According to ωB97M-V//ωB97X-D3(BJ), the gas-phase conversion of IrCl(CO)<sub>3</sub> to Ir(OOH)(CO)<sub>3</sub> via protonolysis by H<sub>2</sub>O<sub>2</sub> with release of HCl (remark: this method missed its lab check on activation energies; the saddle lies below the separated products) has a ΔH‡ (298 K, singlet path, vs. separated reactants) of 53.6 kJ/mol.

According to HSE06, V_Ga near the interface of Al<sub>2</sub>O<sub>3</sub> on Ga-terminated GaAs(001) (3.2 Å into the GaAs from interface 1, the upper cation-terminated (001) face of GaAs against Al2O3, at a site bonded to 4 As) (remark: one site in one model; includes a wider rearrangement of the stack; the defect moves or rebonds away from this site; not converged with the cell's size; this method missed its lab check) has an effective electron correlation energy, U_eff, of the defect in charge state +2 of -0.19 eV, an effective electron correlation energy, U_eff, of the defect in charge state +1 of 1.07 eV and an effective electron correlation energy, U_eff, of the defect in charge state 0 of -0.29 eV.

According to r2SCAN, a Zn atom (bonded to 3 O and 1 H; to 4 O without the defect; 1.71 Å from the defect) at an O vacancy holding two H (charge 0; as two H on metals; the missing O was bonded to 4 Zn; nearest metals Zn at 2.0 Å, Zn at 2.1 Å, Zn at 2.4 Å, Zn at 2.8 Å and Zn at 2.9 Å) in amorphous Ga-Zn oxide (Ga:Zn = 1:5) (remark: such values missed their lab check; a learned potential made the glass; includes a lasting rearrangement of the glass) has a C_Q(⁶⁷Zn) of 28.7 MHz and an electric-field-gradient (EFG) asymmetry η of 0.10.

At the rev-vdW-DF2 with HSE06 band edges level, substitutional germanium on the magnesium site in MgZnSe<sub>2</sub> (space group P-4m2, no. 115) (an ordered alloy, with the pure elements as reservoirs) (remark: not checked against measurements) shows a formation energy with the Fermi level at midgap of 2.94 eV and a most stable charge state with the Fermi level at midgap of 1 e.

According to PBEsol, copper substituted for scandium at the coincidence-site-lattice (CSL) interface of Al<sub>3</sub>Sc(111) and Ti(0001) (one solute atom per 0.87 nm², matched at 1:4 surface cells, rotated by 0°, Ti strained by -1.6% and -1.6%) (remark: the same calculation in r2SCAN missed its lab check; an idealized interface, with no sites tried inside the Ti; the conductor would break within itself first) has a ΔW<sub>sep</sub> per solute atom (Rice-Wang), solute on the Al<sub>3</sub>Sc fracture surface, negative for embrittlement of 0.63 eV.

At the r2SCAN+rVV10 level, a surface O atom (bonded to Hf, and to Hf of the adsorbate; 0.6 Å above the adsorbate-free surface's top heavy atom) beside the adsorbed product of the step Hf(NMe2)3* → Hf(NMe2)2* + NMe2* (earlier: Hf(NMe2)4 dissociates at its bond to NMe2) on bare m-HfO<sub>2</sub>(-111) surface (coverage 0.76 per nm²) (remark: the product may have lower forms) shows an interatomic distance between bonded O and Hf atoms of 2.07 Å and a substrate–adsorbate bond distance d(O–Hf) of 1.92 Å.

According to r2SCAN, interstitial O near the a-SiO<sub>2</sub>/a-InGaZnO<sub>4</sub> interface (model 2) (1.1 Å into the amorphous SiO2 from interface 2, bonded to 1 In + 1 O at charge +1, bonded to 3 In at charge -2) (remark: one site in one model; shallow levels aren't counted; includes a wider rearrangement of the stack; the defect moves or rebonds away from this site; its depth differs with its charge) has a thermodynamically stable charge state with E<sub>F</sub> at the valence band maximum of amorphous InGaZnO<sub>4</sub> of 1 e and a stable charge state with the Fermi level at the conduction band minimum of a-InGaZnO<sub>4</sub> of -2 e.

According to HSE06 + transition-state theory with r2SCAN prefactors, F interstitial in 3:1:1 (In:Ga:Zn) amorphous In-Ga-Zn oxide (mean over sites) (remark: a learned potential made the glass; not checked against measurements; a lower hop is often missed; one hop doesn't show how mobile it is) has a log10 ν for the lowest-barrier F move to another site, ν in s⁻¹, q = -1, at 100 °C of 1.0, a log10 ν for the lowest-barrier F move to another site, ν in s⁻¹, q = -1, at 250 °C of 4.5 and a log10 ν for the lowest-barrier F move to another site, ν in s⁻¹, q = -1, at 400 °C of 6.3.

At the r2SCAN level, a Ga atom (neighbours O at 1.81, 1.84 and 1.86 Å; nearest metal Ga at 2.73 Å; 1.86 Å from the defect) with the most spin in its sphere at an O vacancy with one H 2.2 Å away (charge 0; as H on metal; the missing O was bonded to 2 Ga and 1 Zn; the metals nearest to the vacant site are Ga at 1.8 Å, Ga at 2.0 Å, Zn at 2.4 Å, Ga at 3.1 Å and Ga at 3.1 Å) in amorphous gallium zinc oxide with an atomic Ga:Zn ratio of 5:1 (remark: not checked against measurements; a learned potential made the glass; this method's Ga and In couplings were 30 to 70% too small in two measured radicals; the isotropic part lacks core polarization; this form is never the stable one in HSE06) shows a ⁶⁹Ga Fermi-contact hyperfine constant of 959 MHz, a smallest-magnitude principal component of the ⁶⁹Ga HFC tensor of 894 MHz, a ⁶⁹Ga HFC tensor principal value of intermediate magnitude of 899 MHz and a principal ⁶⁹Ga HFCC (largest in magnitude) of 1084 MHz.

According to LAK on r2SCAN geometries, a Zn atom (bonded to 4 O; 3.47 Å from the defect) at an O vacancy holding two H (charge 0; as two H on metals; the missing O was bonded to 3 In and 1 Zn; nearest metals In at 2.0 Å, Zn at 2.3 Å, In at 2.5 Å, In at 2.5 Å and Zn at 2.6 Å) in amorphous phase of In-Ga-Zn-O with 2:1:3 cation stoichiometry (remark: such values missed their lab check; a learned potential made the glass) has a C_Q(⁶⁷Zn) of 26.1 MHz.

At the PBEsol ΔSCF on r2SCAN geometries level, O on S's site next to Ti on Mo's site in 2H-MoS2 (space group P63/mmc) (2H polytype, at the measured lattice, charge -2, atom: Mo with 1 O at 2.06 Å and 5 S at 2.39 to 2.41 Å, 2.1 Å from the defect) (remark: such values missed their lab check, which had only other elements) shows a Mo 3d binding energy shift with respect to the pristine bulk of -0.72 eV.

At the PBEsol on HSE06 geometries level, a sulfur–vacancy defect pair (S<sub>N</sub>–v<sub>Ga</sub>) in wurtzite GaN (charge +1, spin 3/2, about C3v symmetry, nucleus: Ga with 4 N at 1.94 to 1.95 Å, 3.49 Å from the atom with the most spin, mean of 3 alike) (remark: the ground state is unsure) shows a ⁶⁹Ga nuclear quadrupole coupling eQV_zz/h of 2.01 MHz and a Voronoi atomic spin population ρ of -0.001 electrons.

According to r2SCAN, an O atom (neighbours Zn at 1.98 Å (which has 4 O), Zn at 2.02 Å (4 O), Zn at 2.02 Å (4 O), In at 2.13 Å (4 O); 4.78 Å from the defect) at an O vacancy holding one H (charge 0; as H on metal; the missing O was bonded to 1 In and 3 Zn; nearest metals Zn at 1.9 Å, Zn at 2.2 Å, Zn at 2.2 Å, In at 2.7 Å and Zn at 3.1 Å) in amorphous In-Zn oxide (In:Zn = 1:5) (remark: not checked against measurements; a learned potential made the glass; it may ionize in a larger cell; this form is never the stable one in HSE06) has a ¹⁷O Fermi contact term of -37.2 MHz, a smallest-magnitude principal value of the ¹⁷O hyperfine tensor of -27.8 MHz, a ¹⁷O hyperfine coupling A<sub>yy</sub> (intermediate-magnitude principal value) of -28.0 MHz and a principal ¹⁷O hyperfine coupling constant of largest magnitude of -55.8 MHz.

According to rev-vdW-DF2, the reaction ZrCpCl3* + Al* → ZrCpCl2* + AlCl* on Al-terminated D023-ZrAl3(110) (remark: this method missed its lab check) has an activation barrier with respect to the separately adsorbed reactants of 0.58 eV.

At the HSE06 ΔSCF on r2SCAN+rVV10 geometries level, a C atom (bonded to H, 2 C and Mg; one of 10 alike) of intact adsorbed MgCp2 on β-Si3N4(0001) with 6.0 OH and 6.0 NH per nm² (coverage 0.67 per nm²) (remark: not checked against measurements; the surface is metastable, as it has a lower form) shows a ΔE<sub>B</sub>(C 1s) relative to C bound to H, 2 C and Mg in the free Mg(C5H5)2 molecule of -1.10 eV.

According to PBEsol ΔSCF on r2SCAN+rVV10 geometries, an Al atom (bonded to C and 2 Cl, and to O of the surface) of intact adsorbed AlMeCl2 on (2×2)-O/Ru(0001) (0.25 ML, hcp hollow) (coverage 0.99 per nm²) (remark: its lab check passed, but had no case like this; its calibration, in a metal, may not carry over) has an Al 2p3/2 binding energy (referenced to the Fermi level, calibrated to one measured line) of 74.02 eV.

According to rev-vdW-DF2, the reaction RhCl(PF3)2* + H* → Rh(PF3)2* + HCl* on Rh(111) precovered with 5.1 H per nm² (slab cell with a surface area of 1.57 nm²) (remark: this method missed its lab check on clean surfaces' barriers; it may split as it lands; the barrier may be too low, as DFT didn't follow the whole path; DFT didn't follow the whole path) has an activation barrier with respect to the separately adsorbed reactants of 1.46 eV.

According to ωB97M-V/SMD//B3LYP-D4, TS2, oxidation of Ge-Si by H<sub>2</sub>O<sub>2</sub> in water, cluster GeH<sub>2</sub>(SiH<sub>3</sub>)-SiH<sub>3</sub> (model of SiGe) (4 further explicit waters, etchant at 1 mol/L, multistep oxidation; at this point: Ge-O forms, Ge-Si breaks, O-O breaks and H transfer) has a WBI(Ge–Si_leaving) of 0.64, a charge of the central Ge in Knizia's intrinsic atomic orbital scheme of -0.09 e, a partial charge on the leaving silicon from intrinsic atomic orbital analysis of 0.74 e and a WBI of the forming Ge–O bond of 0.11.

At the harmonic transition-state theory on r2SCAN+rVV10//rev-vdW-DF2 level, the reaction IrO(acac)* → Ir(acac)* + O* on Ir(100) (acac: acetylacetonate) (remark: the same calculation in rev-vdW-DF2 missed its lab check on barriers) shows a log10 k<sub>f</sub>(200 °C) in s⁻¹ of 5.3, a log10 k<sub>f</sub>(300 °C) in s⁻¹ of 6.7, a log10 k<sub>f</sub>(400 °C) in s⁻¹ of 7.7 and a log10 of the reverse rate coefficient in s⁻¹ per surface site at 300 °C, for unit coverages of the reacting species of 3.9.

At the PBEsol ΔSCF on r2SCAN+rVV10 geometries level, an F atom (bonded to Ta, and to Si of the surface) of intact adsorbed TaF5 on pristine (010) facet of Pnma NiSi (smallest lattice constant b) (coverage 0.89 per nm²) (remark: its lab check passed, but had no case like this; the thin slab distorts; the surface is metastable, as it has a lower form; partly dissociated, with a bond stretched by over 18%; at best metastable, as a reacted form is lower) shows a F 1s binding energy (referenced to the Fermi level, calibrated to one measured line) of 686.08 eV.

At the r2SCAN on HSE06 geometries level, N on O's site next to Na on Mg's site in MgO (space group Fm-3m) (charge -1, spin 1/2, about C4v symmetry, nucleus: Mg with 5 O at 2.05 to 2.11 Å and 1 N at 2.10 Å, 2.1 Å from the atom with the most spin) (remark: the isotropic part lacks core polarization) shows a ²⁵Mg isotropic hyperfine coupling constant of -11.2 MHz and a ²⁵Mg axial hyperfine parameter b (A∥ = a + 2b) of -2.71 MHz.

At the RPBE//rev-vdW-DF2 level, adsorbed CH<sub>3</sub>C(O)CC(CH<sub>3</sub>)O on Co/Si-terminated CoSi<sub>2</sub>(110) (remark: the same calculation in rev-vdW-DF2 missed its lab check; the surface itself rearranges) shows a formation energy E<sub>f</sub> with respect to gaseous CH<sub>4</sub>, H<sub>2</sub>O and H<sub>2</sub> of 6.24 eV.

According to HSE06 on r2SCAN geometries, an O atom (bonded to 2 Ga and 1 Zn; 2.83 Å from the defect) at an O vacancy holding two H (charge +2; as one H on metal and a hydroxyl; the missing O was bonded to 1 In, 1 Ga and 2 Zn; nearest metals Ga at 1.9 Å, Zn at 2.0 Å, In at 2.6 Å, Ga at 3.3 Å and Zn at 3.5 Å) in amorphous phase of In-Ga-Zn-O with 1:1:4 cation stoichiometry (remark: such values missed their lab check; a learned potential made the glass; the structure isn't a minimum in HSE06; the sign means little, as η is near 1) has a ¹⁷O quadrupolar coupling constant C_Q of 4.17 MHz.

According to DD-PBE0, interstitial H in amorphous In-Sb oxide (In:Sb = 5:1) (12 sampled sites that can trap electrons, Fermi level at the conduction band minimum) (remark: a learned potential made the glass; not checked against measurements) has a percentage of sites whose stable charge state is +1 of 100 %.